Relaxed structures from a DFT study of interstitial Si at the Si core of the basal 90° Shockley partial in SiC (P63mc)

They can include metastable forms and reference structures, such as a clean host or a free molecule. Learned potentials proposed many of the starting structures, and made any amorphous part.

The defect in the dipole's cell (C448Si449, charge -2), relaxed in r2SCAN:
897
Lattice="19.5304 -20.1947 -1.4829 17.7455 20.1947 1.5496 0 0 12.3107" pbc="T T T"
C 7.022 -2.984 -0.082
Si 5.349 -2.254 -0.096
C 19.129 -17.966 0.001
Si 20.919 -17.34 -0.012
C 15.699 -15.428 0.02
C 20.996 -15.445 0.005
Si 17.467 -14.804 0.016
Si 22.785 -14.816 0.005
C 17.503 -12.909 0.027
C 22.821 -12.91 0.025
Si 15.735 -12.286 0.031
Si 21.045 -12.279 0.026
Si 26.392 -12.295 0.044
C 10.426 -10.434 0.03
C 15.734 -10.404 0.04
C 21.052 -10.385 0.038
C 26.403 -10.377 0.045
Si 13.958 -9.793 0.041
Si 19.269 -9.759 0.042
Si 24.622 -9.726 0.042
C 8.648 -7.965 0.006
C 24.617 -7.811 0.047
Si 10.418 -7.371 0.039
Si 26.403 -7.143 0.046
C 26.384 -5.222 0.043
Si 6.943 -4.859 -0.03
Si 28.202 -4.547 0.04
C 33.827 -2.818 0.05
C 28.222 -2.593 0.015
Si 26.176 -2.038 0.034
C 13.934 -7.911 0.052
C 19.242 -7.863 0.053
C 29.988 -7.819 0.058
Si 15.687 -7.266 0.058
Si 21.013 -7.225 0.052
C 10.41 -5.518 0.06
C 15.63 -5.381 0.075
C 20.946 -5.337 0.061
C 31.853 -5.324 0.057
Si 12.134 -4.827 0.079
Si 17.375 -4.729 0.073
Si 22.714 -4.68 0.06
C 12.076 -2.94 0.122
C 17.247 -2.836 0.087
C 22.534 -2.794 0.091
Si 15.459 -2.22 0.106
Si 20.73 -2.179 0.084
Si 32.076 -2.148 0.071
C 15.222 -0.334 0.13
C 20.495 -0.298 0.082
C 32.332 -0.265 0.053
C 25.711 -0.229 0.092
Si 18.715 0.327 0.091
Si 10.317 -2.412 0.151
Si 13.406 0.279 0.185
C 9.892 -0.577 0.448
C 8.31 -0.56 1.103
Si 7.895 -2.395 1.444
C 2.958 -0.315 1.433
Si 4.775 0.297 1.377
C 4.951 2.19 1.441
Si 6.783 2.776 1.443
Si 18.26 -17.333 1.542
C 23.667 -15.462 1.539
Si 20.118 -14.808 1.548
Si 7.77 -7.362 1.539
C 7.784 -5.503 1.523
C 4.46 -2.878 1.456
Si 2.741 -2.213 1.466
Si 36.723 0.336 1.548
C 6.825 4.686 1.496
Si 10.435 10.452 1.545
C 15.813 12.309 1.539
C 21.107 12.28 1.536
Si 17.597 12.931 1.535
Si 22.879 12.88 1.537
Si 12.261 12.978 1.542
C 17.669 14.823 1.521
C 22.919 14.758 1.516
Si 14.139 15.486 1.531
Si 19.456 15.451 1.512
C 19.589 17.348 1.486
Si 17.85 17.997 1.499
C 18.34 -15.439 1.552
Si 14.831 -14.79 1.561
C 14.858 -12.903 1.568
C 20.156 -12.908 1.563
C 25.493 -12.931 1.576
Si 13.088 -12.291 1.57
Si 18.384 -12.284 1.567
Si 23.717 -12.28 1.568
C 13.085 -10.42 1.577
C 18.387 -10.394 1.579
C 23.728 -10.375 1.578
Si 11.309 -9.825 1.573
Si 16.609 -9.771 1.581
Si 21.942 -9.744 1.579
Si 27.294 -9.724 1.587
C 11.297 -7.959 1.579
C 16.58 -7.881 1.594
C 21.924 -7.842 1.588
C 27.301 -7.797 1.586
Si 13.047 -7.31 1.593
Si 18.342 -7.244 1.594
Si 23.704 -7.191 1.588
Si 29.09 -7.149 1.591
C 13.01 -5.434 1.614
C 18.276 -5.358 1.607
C 23.654 -5.298 1.593
C 29.11 -5.222 1.587
Si 9.544 -4.926 1.6
Si 14.74 -4.758 1.618
Si 20.033 -4.71 1.604
Si 25.442 -4.621 1.591
Si 30.95 -4.649 1.585
C 14.632 -2.864 1.643
C 19.885 -2.821 1.619
C 31.046 -2.758 1.578
C 25.328 -2.739 1.589
Si 18.088 -2.2 1.627
Si 34.73 -2.184 1.576
Si 23.451 -2.137 1.601
Si 29.232 -2.022 1.578
C 17.868 -0.315 1.634
C 23.128 -0.272 1.603
C 34.939 -0.291 1.567
C 29.674 -0.189 1.568
Si 21.357 0.34 1.61
Si 31.437 0.375 1.57
Si 26.623 0.488 1.622
C 10.5 2.088 1.643
C 15.91 2.205 1.631
C 21.214 2.235 1.6
C 31.605 2.269 1.571
C 26.417 2.369 1.586
Si 12.29 2.774 1.637
Si 17.674 2.841 1.613
Si 22.966 2.872 1.592
Si 33.37 2.874 1.566
Si 28.16 2.98 1.58
C 12.228 4.678 1.596
C 17.597 4.731 1.592
C 22.904 4.761 1.582
C 28.175 4.846 1.576
Si 8.628 5.3 1.559
Si 14.012 5.337 1.592
Si 19.365 5.368 1.586
Si 24.661 5.407 1.578
Si 29.943 5.426 1.576
C 8.638 7.232 1.553
C 13.988 7.244 1.572
C 19.332 7.261 1.571
C 24.638 7.286 1.572
C 29.953 7.303 1.58
Si 12.203 7.873 1.566
Si 17.555 7.882 1.569
Si 22.868 7.885 1.57
Si 28.176 7.896 1.578
C 12.211 9.783 1.551
C 17.553 9.772 1.555
C 22.858 9.761 1.559
Si 15.781 10.409 1.552
Si 21.093 10.392 1.553
Si 26.397 10.362 1.567
C 9.559 -3.093 1.662
Si 12.854 -2.263 1.67
Si 16.07 0.31 1.659
C 12.558 -0.379 1.752
Si 10.695 0.186 1.886
Si 7.497 0.209 2.752
C 5.633 -0.358 2.886
Si 6.943 -4.859 3.048
C 7.023 -2.984 2.996
Si 5.349 -2.254 2.982
C 0.306 -0.301 3.01
Si 2.102 0.325 2.983
C 7.688 2.11 2.971
C 2.262 2.219 3.003
Si 4.069 2.835 2.989
Si 5.936 5.346 3.037
Si 22.086 15.419 3.047
C 16.95 17.361 3.047
C 19.129 -17.966 3.076
Si 20.918 -17.34 3.064
C 15.699 -15.428 3.098
C 20.996 -15.445 3.082
Si 17.467 -14.804 3.094
Si 22.785 -14.817 3.082
C 17.503 -12.909 3.104
C 22.821 -12.911 3.103
Si 15.735 -12.286 3.108
Si 21.045 -12.279 3.104
Si 26.392 -12.296 3.122
C 10.426 -10.434 3.109
C 15.734 -10.404 3.118
C 21.053 -10.384 3.116
C 26.402 -10.378 3.124
Si 13.958 -9.793 3.119
Si 19.27 -9.758 3.119
Si 24.621 -9.728 3.12
C 8.648 -7.965 3.084
C 13.934 -7.912 3.13
C 19.243 -7.862 3.131
C 24.616 -7.814 3.126
C 29.983 -7.815 3.131
Si 10.418 -7.371 3.117
Si 15.687 -7.266 3.135
Si 21.016 -7.223 3.13
Si 26.403 -7.151 3.128
C 10.41 -5.518 3.138
C 20.953 -5.334 3.138
C 31.839 -5.317 3.123
C 26.385 -5.239 3.129
Si 17.374 -4.73 3.149
Si 22.725 -4.679 3.135
Si 28.191 -4.546 3.126
C 22.587 -2.792 3.138
C 33.784 -2.812 3.107
C 28.182 -2.584 3.121
Si 20.758 -2.18 3.146
Si 32.004 -2.144 3.112
Si 26.192 -2.041 3.131
C 20.51 -0.3 3.148
C 32.286 -0.264 3.107
C 25.726 -0.224 3.135
Si 34.069 0.346 3.099
Si 23.983 0.363 3.137
Si 28.767 0.505 3.111
C 34.229 2.239 3.101
C 23.836 2.26 3.13
C 29.007 2.379 3.115
Si 9.54 2.699 3.136
Si 20.331 2.854 3.138
Si 25.561 2.937 3.125
Si 30.76 2.917 3.111
C 9.526 4.635 3.115
C 14.921 4.714 3.135
C 20.258 4.742 3.124
C 25.537 4.813 3.119
C 30.815 4.802 3.113
Si 11.316 5.306 3.126
Si 16.697 5.357 3.127
Si 22.021 5.377 3.119
Si 27.297 5.436 3.116
C 11.309 7.228 3.106
C 16.665 7.255 3.11
C 21.989 7.266 3.109
C 27.292 7.307 3.117
Si 9.531 7.88 3.092
Si 14.882 7.877 3.108
Si 20.217 7.882 3.107
Si 25.518 7.891 3.112
C 9.539 9.801 3.082
C 14.886 9.774 3.093
C 20.21 9.766 3.094
C 25.511 9.758 3.106
Si 13.111 10.421 3.089
Si 18.443 10.403 3.091
Si 23.741 10.376 3.096
C 13.143 12.327 3.08
C 18.469 12.297 3.075
C 23.743 12.251 3.08
Si 14.936 12.945 3.077
Si 20.245 12.915 3.072
C 15.009 14.836 3.069
C 20.308 14.804 3.053
Si 16.808 15.465 3.059
C 15.629 -5.382 3.152
Si 12.133 -4.827 3.157
C 12.076 -2.94 3.2
C 17.241 -2.838 3.163
Si 10.317 -2.412 3.229
Si 15.455 -2.22 3.182
C 15.22 -0.334 3.207
Si 18.723 0.325 3.163
C 13.225 2.173 3.187
C 18.573 2.22 3.151
Si 14.998 2.822 3.166
Si 13.405 0.279 3.262
C 9.892 -0.577 3.525
C 8.31 -0.56 4.181
C 4.46 -2.878 4.534
Si 7.895 -2.395 4.522
Si 2.741 -2.213 4.543
C 2.958 -0.315 4.511
Si 4.775 0.297 4.455
C 4.951 2.19 4.518
Si 6.783 2.776 4.521
Si 18.265 -17.331 4.618
C 23.667 -15.462 4.617
C 18.342 -15.438 4.629
Si 14.834 -14.789 4.638
Si 20.119 -14.807 4.625
C 14.859 -12.902 4.646
C 20.157 -12.908 4.64
Si 13.087 -12.293 4.648
Si 18.384 -12.283 4.644
Si 23.717 -12.28 4.646
Si 7.77 -7.362 4.617
C 7.784 -5.503 4.601
Si 34.729 -2.185 4.631
C 34.937 -0.291 4.626
Si 36.722 0.336 4.616
Si 31.438 0.375 4.645
Si 26.625 0.487 4.649
C 31.605 2.268 4.647
Si 33.37 2.874 4.641
C 6.824 4.686 4.574
Si 8.628 5.299 4.637
C 8.638 7.231 4.63
C 13.988 7.244 4.649
C 19.332 7.261 4.647
Si 12.202 7.873 4.643
Si 17.556 7.881 4.646
Si 22.868 7.885 4.646
C 12.209 9.783 4.628
C 17.554 9.771 4.632
C 22.858 9.76 4.636
Si 15.782 10.408 4.629
Si 21.093 10.392 4.631
Si 26.397 10.362 4.645
Si 10.433 10.453 4.621
C 15.816 12.306 4.615
C 21.108 12.28 4.614
Si 17.599 12.93 4.612
Si 22.879 12.88 4.615
Si 12.256 12.982 4.614
C 17.672 14.821 4.597
C 22.92 14.758 4.594
Si 14.127 15.488 4.601
Si 19.458 15.451 4.589
C 19.595 17.347 4.562
Si 17.857 17.997 4.573
C 25.493 -12.931 4.654
C 13.085 -10.421 4.655
C 18.387 -10.394 4.656
C 23.728 -10.375 4.657
Si 11.309 -9.825 4.651
Si 16.609 -9.772 4.659
Si 21.942 -9.744 4.657
Si 27.294 -9.724 4.667
C 11.298 -7.959 4.657
C 16.58 -7.881 4.672
C 21.924 -7.842 4.667
C 27.301 -7.797 4.669
Si 13.047 -7.31 4.67
Si 18.342 -7.244 4.672
Si 23.704 -7.191 4.667
Si 29.091 -7.149 4.668
C 13.01 -5.434 4.692
C 18.276 -5.358 4.684
C 23.654 -5.298 4.673
C 29.11 -5.223 4.665
Si 9.544 -4.926 4.678
Si 14.74 -4.758 4.696
Si 20.033 -4.71 4.678
Si 25.442 -4.621 4.67
Si 30.951 -4.65 4.659
C 9.559 -3.093 4.74
C 14.632 -2.864 4.721
C 19.884 -2.821 4.677
C 31.047 -2.758 4.652
C 25.328 -2.74 4.675
Si 12.854 -2.263 4.748
Si 18.088 -2.2 4.695
Si 23.451 -2.137 4.674
Si 29.233 -2.022 4.657
C 17.868 -0.315 4.704
C 23.126 -0.272 4.672
C 29.676 -0.189 4.652
Si 16.07 0.31 4.733
Si 21.356 0.34 4.681
C 10.5 2.088 4.721
C 15.91 2.205 4.706
C 21.214 2.235 4.677
C 26.417 2.368 4.662
Si 12.29 2.774 4.715
Si 17.674 2.841 4.687
Si 22.965 2.872 4.668
Si 28.16 2.98 4.653
C 12.228 4.678 4.674
C 17.597 4.731 4.667
C 22.904 4.761 4.659
C 28.175 4.846 4.656
Si 14.011 5.337 4.669
Si 19.365 5.368 4.66
Si 24.661 5.407 4.658
Si 29.943 5.425 4.653
C 24.638 7.286 4.652
C 29.953 7.303 4.658
Si 28.176 7.895 4.657
C 12.558 -0.379 4.83
Si 10.695 0.186 4.964
Si 7.497 0.209 5.83
C 5.633 -0.358 5.964
C 7.688 2.11 6.049
Si 20.919 -17.339 6.142
Si 6.943 -4.859 6.125
C 7.022 -2.984 6.074
Si 5.349 -2.254 6.06
C 0.3 -0.301 6.085
Si 2.099 0.325 6.06
C 2.261 2.219 6.08
Si 4.068 2.834 6.066
Si 5.936 5.346 6.115
Si 14.936 12.945 6.15
C 15.009 14.836 6.135
C 20.308 14.804 6.131
Si 22.086 15.419 6.125
Si 16.808 15.465 6.131
C 16.95 17.361 6.11
C 19.13 -17.965 6.154
C 15.702 -15.426 6.175
C 20.997 -15.444 6.16
Si 17.471 -14.802 6.172
Si 22.785 -14.816 6.16
C 17.504 -12.908 6.182
C 22.821 -12.91 6.181
Si 15.734 -12.287 6.186
Si 21.045 -12.279 6.181
Si 26.392 -12.295 6.2
C 10.427 -10.435 6.187
C 15.733 -10.405 6.196
C 21.052 -10.385 6.194
C 26.403 -10.378 6.204
Si 13.958 -9.793 6.196
Si 19.269 -9.758 6.197
Si 24.622 -9.726 6.198
C 8.648 -7.965 6.162
C 13.934 -7.911 6.208
C 19.242 -7.863 6.208
C 24.617 -7.811 6.206
C 29.988 -7.819 6.204
Si 10.418 -7.37 6.194
Si 15.687 -7.266 6.213
Si 21.013 -7.224 6.208
Si 26.403 -7.143 6.21
C 10.41 -5.518 6.216
C 15.63 -5.381 6.23
C 20.946 -5.337 6.216
C 31.853 -5.325 6.189
C 26.384 -5.222 6.216
Si 12.134 -4.827 6.235
Si 17.375 -4.729 6.226
Si 22.714 -4.68 6.21
Si 28.202 -4.547 6.21
C 17.247 -2.836 6.238
C 22.534 -2.793 6.186
C 33.827 -2.819 6.164
C 28.224 -2.593 6.226
Si 20.73 -2.178 6.209
Si 32.076 -2.148 6.153
Si 26.176 -2.038 6.228
C 20.495 -0.298 6.216
C 32.33 -0.266 6.162
C 25.705 -0.23 6.173
Si 18.714 0.327 6.235
Si 34.094 0.348 6.165
Si 23.959 0.369 6.206
Si 28.798 0.508 6.194
C 18.567 2.221 6.225
C 34.236 2.241 6.176
C 23.829 2.266 6.213
C 29.018 2.381 6.189
Si 9.54 2.699 6.214
Si 14.999 2.822 6.242
Si 20.322 2.857 6.21
Si 25.561 2.927 6.2
Si 30.768 2.921 6.184
C 9.526 4.635 6.193
C 14.922 4.714 6.212
C 20.254 4.745 6.199
C 25.537 4.805 6.2
C 30.818 4.804 6.191
Si 11.316 5.305 6.204
Si 16.698 5.357 6.204
Si 22.016 5.386 6.191
Si 27.297 5.43 6.196
C 11.309 7.228 6.184
C 16.666 7.255 6.187
C 21.987 7.271 6.184
C 27.292 7.302 6.197
Si 9.531 7.88 6.17
Si 14.883 7.877 6.185
Si 20.216 7.884 6.183
Si 25.518 7.89 6.191
C 9.539 9.801 6.159
C 14.886 9.773 6.17
C 20.209 9.767 6.172
C 25.511 9.757 6.184
Si 13.111 10.421 6.164
Si 18.443 10.403 6.168
Si 23.741 10.374 6.174
C 13.143 12.327 6.151
C 18.469 12.298 6.153
C 23.743 12.251 6.158
Si 20.245 12.915 6.15
C 12.076 -2.94 6.279
Si 10.317 -2.412 6.307
Si 15.459 -2.22 6.259
C 15.222 -0.334 6.284
Si 13.406 0.279 6.339
C 13.226 2.173 6.265
C 9.892 -0.577 6.603
C 8.31 -0.56 7.259
Si 4.774 0.297 7.532
C 4.458 -2.877 7.611
Si 7.895 -2.394 7.599
Si 2.738 -2.212 7.621
C 2.956 -0.315 7.588
C 4.95 2.19 7.596
Si 6.783 2.776 7.599
C 19.589 17.348 7.639
Si 17.85 17.997 7.647
Si 18.267 -17.331 7.698
C 23.667 -15.462 7.695
C 18.343 -15.438 7.707
Si 14.833 -14.795 7.716
Si 20.12 -14.807 7.703
C 14.855 -12.907 7.724
C 20.157 -12.908 7.718
C 25.493 -12.931 7.732
Si 13.086 -12.293 7.725
Si 18.385 -12.283 7.722
Si 23.717 -12.279 7.724
C 13.085 -10.421 7.732
C 18.387 -10.394 7.734
C 23.728 -10.373 7.735
Si 11.31 -9.825 7.728
Si 16.609 -9.771 7.737
Si 21.941 -9.744 7.735
Si 27.296 -9.72 7.745
C 11.298 -7.959 7.734
C 16.579 -7.881 7.749
C 21.921 -7.844 7.745
C 27.307 -7.79 7.746
Si 7.77 -7.362 7.695
Si 13.048 -7.31 7.748
Si 18.342 -7.244 7.749
Si 23.701 -7.191 7.745
Si 29.101 -7.153 7.741
C 7.784 -5.503 7.678
C 29.139 -5.237 7.73
Si 30.986 -4.659 7.727
C 31.191 -2.777 7.681
C 25.169 -2.734 7.695
Si 34.73 -2.183 7.712
Si 23.351 -2.133 7.716
Si 29.455 -2.071 7.667
C 23.089 -0.258 7.744
C 34.938 -0.29 7.708
C 29.776 -0.191 7.682
Si 36.723 0.336 7.696
Si 26.555 0.44 7.682
Si 31.512 0.384 7.697
C 21.196 2.243 7.75
C 26.426 2.338 7.738
C 31.62 2.274 7.722
Si 22.938 2.902 7.736
Si 33.383 2.88 7.718
Si 28.158 2.962 7.721
C 6.824 4.686 7.652
C 17.597 4.731 7.745
C 22.894 4.779 7.729
C 28.176 4.829 7.738
Si 8.628 5.3 7.715
Si 14.012 5.337 7.747
Si 19.365 5.369 7.738
Si 24.657 5.406 7.735
Si 29.942 5.42 7.73
C 8.638 7.232 7.708
C 13.989 7.244 7.727
C 19.332 7.261 7.725
C 24.638 7.285 7.73
C 29.951 7.298 7.736
Si 12.204 7.873 7.721
Si 17.555 7.882 7.724
Si 22.867 7.884 7.724
Si 28.175 7.895 7.735
C 12.211 9.783 7.705
C 17.553 9.772 7.71
C 22.858 9.759 7.714
Si 15.781 10.409 7.706
Si 21.093 10.392 7.708
Si 26.397 10.362 7.722
Si 10.435 10.452 7.697
C 15.813 12.309 7.692
C 21.107 12.28 7.692
Si 17.597 12.931 7.689
Si 22.879 12.88 7.693
Si 12.261 12.978 7.686
C 17.669 14.823 7.673
C 22.919 14.758 7.672
Si 14.139 15.485 7.67
Si 19.456 15.451 7.666
C 13.011 -5.434 7.77
C 18.275 -5.357 7.762
C 23.644 -5.302 7.752
Si 9.544 -4.926 7.756
Si 14.741 -4.758 7.773
Si 20.032 -4.708 7.756
Si 25.42 -4.605 7.752
C 9.559 -3.093 7.818
C 14.634 -2.863 7.798
C 19.889 -2.817 7.76
Si 12.856 -2.263 7.826
Si 18.09 -2.198 7.776
C 17.869 -0.313 7.783
Si 16.071 0.311 7.811
Si 21.328 0.349 7.75
C 10.5 2.088 7.799
C 15.909 2.205 7.784
Si 12.291 2.774 7.793
Si 17.673 2.842 7.765
C 12.229 4.678 7.751
C 12.559 -0.378 7.907
Si 10.696 0.186 8.041
Si 7.497 0.209 8.907
C 5.632 -0.358 9.041
Si 5.348 -2.254 9.137
Si 2.099 0.325 9.138
C 7.688 2.11 9.127
Si 4.068 2.834 9.144
C 19.13 -17.965 9.234
Si 20.919 -17.339 9.221
C 20.997 -15.444 9.238
Si 17.471 -14.802 9.249
Si 22.785 -14.816 9.238
C 8.648 -7.965 9.239
Si 6.943 -4.859 9.203
C 7.021 -2.984 9.151
C 0.3 -0.3 9.166
C 2.261 2.219 9.158
Si 5.936 5.346 9.193
Si 9.531 7.882 9.248
C 9.54 9.803 9.237
C 14.886 9.775 9.248
C 20.208 9.767 9.249
Si 13.111 10.422 9.243
Si 18.442 10.404 9.246
C 13.142 12.33 9.23
C 18.467 12.299 9.231
C 23.743 12.25 9.236
Si 14.935 12.947 9.229
Si 20.244 12.915 9.228
C 15.008 14.839 9.216
C 20.306 14.805 9.209
Si 22.084 15.419 9.202
Si 16.807 15.466 9.21
C 16.949 17.361 9.192
C 15.703 -15.426 9.253
C 17.504 -12.908 9.259
C 22.821 -12.91 9.258
Si 15.734 -12.287 9.263
Si 21.045 -12.279 9.259
Si 26.392 -12.295 9.277
C 10.427 -10.435 9.264
C 15.733 -10.405 9.273
C 21.052 -10.385 9.271
C 26.403 -10.377 9.28
Si 13.958 -9.793 9.274
Si 19.269 -9.759 9.275
Si 24.625 -9.722 9.276
C 13.934 -7.911 9.285
C 19.241 -7.863 9.286
C 24.624 -7.801 9.282
C 29.989 -7.816 9.286
Si 10.418 -7.37 9.272
Si 15.687 -7.266 9.29
Si 21.012 -7.224 9.285
Si 26.414 -7.122 9.283
C 10.41 -5.518 9.293
C 15.63 -5.381 9.308
C 20.943 -5.336 9.294
C 31.854 -5.318 9.278
C 26.41 -5.175 9.285
Si 12.134 -4.827 9.312
Si 17.375 -4.728 9.305
Si 22.71 -4.68 9.29
Si 28.284 -4.538 9.28
C 17.248 -2.836 9.318
C 22.546 -2.788 9.294
C 33.824 -2.815 9.263
C 28.74 -2.7 9.272
Si 15.459 -2.219 9.338
Si 20.733 -2.174 9.302
Si 32.072 -2.146 9.267
Si 25.608 -1.903 9.29
Si 27.608 -1.238 9.273
C 20.497 -0.292 9.304
C 32.324 -0.259 9.262
C 25.551 -0.02 9.291
Si 18.714 0.328 9.319
Si 34.096 0.348 9.254
Si 23.85 0.474 9.292
Si 29.059 0.473 9.27
C 13.226 2.173 9.343
C 18.566 2.222 9.306
C 34.239 2.242 9.256
C 23.774 2.336 9.285
C 29 2.327 9.271
Si 9.54 2.699 9.292
Si 14.999 2.822 9.321
Si 20.321 2.859 9.294
Si 25.549 2.909 9.28
Si 30.778 2.909 9.266
C 9.526 4.635 9.271
C 14.922 4.714 9.29
C 20.254 4.745 9.28
C 25.534 4.796 9.273
C 30.81 4.789 9.268
Si 11.316 5.306 9.282
Si 16.698 5.357 9.282
Si 22.015 5.385 9.275
Si 27.293 5.427 9.272
C 11.309 7.229 9.262
C 16.666 7.256 9.265
C 21.987 7.27 9.265
C 27.29 7.3 9.272
Si 14.883 7.877 9.263
Si 20.215 7.883 9.262
Si 25.518 7.89 9.267
C 25.511 9.758 9.261
Si 23.741 10.374 9.251
C 12.077 -2.94 9.356
Si 10.318 -2.412 9.384
C 15.223 -0.333 9.362
Si 13.406 0.279 9.417
C 9.892 -0.576 9.681
C 8.31 -0.56 10.336
Si 4.774 0.297 10.61
C 4.458 -2.877 10.689
Si 7.895 -2.395 10.676
Si 2.738 -2.212 10.699
C 2.956 -0.315 10.666
C 4.95 2.19 10.674
Si 6.783 2.776 10.676
C 6.824 4.686 10.729
C 22.919 14.758 10.749
Si 19.456 15.451 10.744
C 19.589 17.348 10.718
Si 17.849 17.998 10.729
Si 18.265 -17.331 10.777
C 23.667 -15.462 10.773
C 18.342 -15.438 10.785
Si 14.834 -14.788 10.794
Si 20.119 -14.807 10.781
C 14.859 -12.902 10.801
C 20.157 -12.908 10.796
C 25.493 -12.931 10.809
Si 13.087 -12.292 10.803
Si 18.384 -12.283 10.8
Si 23.717 -12.279 10.801
C 13.085 -10.421 10.809
C 18.387 -10.394 10.811
C 23.728 -10.373 10.81
Si 11.309 -9.825 10.805
Si 16.609 -9.771 10.814
Si 21.941 -9.744 10.812
Si 27.296 -9.72 10.82
C 11.298 -7.959 10.811
C 16.579 -7.881 10.827
C 21.921 -7.844 10.821
C 27.307 -7.79 10.82
Si 7.77 -7.362 10.772
Si 13.048 -7.31 10.826
Si 18.342 -7.244 10.827
Si 23.7 -7.191 10.821
Si 29.101 -7.153 10.829
C 7.784 -5.503 10.756
C 13.011 -5.434 10.847
C 18.275 -5.357 10.84
C 23.644 -5.302 10.825
C 29.139 -5.236 10.832
Si 9.544 -4.926 10.833
Si 20.032 -4.708 10.836
Si 30.986 -4.659 10.828
Si 25.42 -4.606 10.821
C 19.889 -2.817 10.847
Si 34.73 -2.183 10.805
C 23.089 -0.258 10.844
C 34.938 -0.289 10.796
Si 36.723 0.336 10.778
Si 31.516 0.384 10.83
C 21.196 2.243 10.838
C 26.426 2.341 10.821
C 31.621 2.274 10.808
Si 17.673 2.842 10.846
Si 22.938 2.902 10.835
Si 33.384 2.88 10.799
Si 28.158 2.965 10.823
C 12.229 4.678 10.829
C 17.597 4.731 10.824
C 22.894 4.779 10.823
C 28.176 4.831 10.805
Si 8.628 5.3 10.792
Si 14.012 5.337 10.825
Si 19.365 5.369 10.818
Si 24.657 5.406 10.811
Si 29.942 5.421 10.81
C 8.638 7.233 10.786
C 13.989 7.244 10.805
C 19.332 7.262 10.804
C 24.638 7.285 10.805
C 29.951 7.298 10.812
Si 12.204 7.874 10.799
Si 17.555 7.882 10.802
Si 22.867 7.884 10.803
Si 28.175 7.895 10.81
C 12.211 9.784 10.784
C 17.553 9.773 10.788
C 22.858 9.76 10.792
Si 15.781 10.41 10.784
Si 21.093 10.392 10.786
Si 26.397 10.362 10.8
Si 10.436 10.454 10.776
C 15.813 12.31 10.771
C 21.107 12.28 10.77
Si 17.596 12.932 10.767
Si 22.878 12.88 10.77
Si 12.261 12.98 10.769
C 17.668 14.823 10.752
Si 14.141 15.488 10.756
Si 14.741 -4.758 10.851
C 9.559 -3.093 10.895
C 14.634 -2.863 10.876
C 31.19 -2.777 10.858
C 25.167 -2.735 10.883
Si 12.856 -2.263 10.903
Si 18.09 -2.198 10.857
Si 23.35 -2.133 10.869
Si 29.453 -2.07 10.877
C 17.869 -0.313 10.865
C 29.782 -0.191 10.854
Si 16.071 0.311 10.891
Si 21.329 0.349 10.852
Si 26.565 0.444 10.895
C 10.5 2.088 10.877
C 15.91 2.205 10.863
Si 12.291 2.774 10.87
C 12.559 -0.378 10.985
Si 10.696 0.186 11.119
Si 7.497 0.209 11.985
C 5.633 -0.358 12.119
C 0.3 -0.301 12.246
Si 2.099 0.325 12.217
C 7.688 2.11 12.204
C 2.261 2.219 12.236
Si 4.068 2.834 12.222
Si 34.095 0.348 12.344
Si 28.801 0.51 12.334
C 34.236 2.241 12.337
Si 30.769 2.922 12.348
C 9.526 4.635 12.348
C 25.537 4.806 12.347
C 30.818 4.804 12.346
Si 5.936 5.346 12.27
Si 27.297 5.431 12.348
C 11.309 7.229 12.339
C 16.666 7.256 12.343
C 21.987 7.272 12.346
C 27.292 7.302 12.347
Si 9.531 7.882 12.325
Si 14.883 7.877 12.341
Si 20.215 7.884 12.341
Si 25.518 7.89 12.344
C 9.54 9.804 12.315
C 14.886 9.775 12.326
C 20.208 9.768 12.327
C 25.511 9.757 12.338
Si 13.111 10.423 12.322
Si 18.442 10.404 12.324
Si 23.741 10.374 12.329
C 13.142 12.33 12.311
C 18.467 12.299 12.308
C 23.743 12.251 12.313
Si 14.935 12.947 12.309
Si 20.244 12.916 12.305
C 15.008 14.839 12.299
C 20.306 14.805 12.287
Si 22.084 15.419 12.28
Si 16.808 15.466 12.291
C 16.949 17.362 12.275
Si 23.962 0.369 12.377
C 13.226 2.173 12.421
C 18.567 2.221 12.387
C 23.829 2.266 12.358
C 29.018 2.382 12.351
Si 9.54 2.7 12.369
Si 14.999 2.822 12.399
Si 20.323 2.857 12.377
Si 25.561 2.928 12.359
C 14.922 4.714 12.368
C 20.254 4.745 12.36
Si 11.316 5.306 12.359
Si 16.698 5.357 12.361
Si 22.016 5.387 12.359
